According to r2SCAN+rVV10//rev-vdW-DF2, Rh(CO)2* on I-precovered Rh(111), 2.5 I nm⁻² (1.57 nm² of surface per periodic cell) (remark: the same calculation in rev-vdW-DF2 missed its lab check on clean surfaces; a ligand is bound by another atom than usual; the slab's lower magnetic state isn't used; the clean surface's cell may differ in width) has a change in adsorption energy from the clean surface (positive if weaker) of 0.01 eV.

According to optB88-vdW//rev-vdW-DF2, Ru(CO)4* on O-precovered Ru(0001), 5.0 O nm⁻² (1.59 nm² of surface per periodic cell) (remark: the same calculation in rev-vdW-DF2 missed its lab check on clean surfaces; a ligand is bound by another atom than usual; an adsorbed state may be short-lived; it may split as it lands; the clean surface's cell may differ in width) has a change in adsorption energy from the clean surface (positive if weaker) of 0.61 eV.

According to rev-vdW-DF2, CH3CH2I adsorbed on the Mo(110) surface with 2.3 preadsorbed EtCp ligands per nm² (1.75 nm² of surface per periodic cell) (remark: this method missed its lab check on clean surfaces; the clean surface's cell may differ in width) has a change in adsorption energy from the clean surface (positive if weaker) of 0.63 eV.